Simulation summary

We ran PBE0-D3(BJ)//ωB97X-D3(BJ) on the NH2⁺ + Ni + 2e⁻ fragmentation channel of gas-phase Ni(NH2) under electron ionization (remark: not checked against measurements; the double hybrid and the other functionals disagree) and found that its thermochemical threshold energy at 0 K is 13.74 eV.